Computed values

r2SCAN predicts that La₃Rh₃Si₂ (space group Pnma) has a Drude plasma energy ħΩ_p of 1.24 eV, a Fermi-surface rms average of v_F of 1.55 ×10⁵ m/s, a product of resistivity and mean free path of 55.6 ×10⁻¹⁶ Ω m², a plasma frequency along the direction where it is lowest of 1.00 eV, a plasma frequency along the direction where it is highest of 1.36 eV and a resistivity–mean free path product along the best axis of 47.8 ×10⁻¹⁶ Ω m². r2SCAN gives Pd₂Si₃ (space group P6₃/mmc) a real part of the dielectric function at 633 nm of 0.11 and an imaginary relative permittivity (2nk) at 633 nm of 15.